First-principles data

AgTi3S6 (P-31c) by DFT (r2SCAN) => mass density 3.76 g/cm³, E_compound − E_competing phases 1 meV per atom, cohesion energy 4.82 eV atom⁻¹, total DOS at the Fermi energy 0.41 per eV per atom
La2TeI2 (No. 164) by r²SCAN+rVV10 => mass density 5.66 g/cm³, cohesion energy 4.51 eV atom⁻¹, total DOS at the Fermi energy 0.544 per eV per atom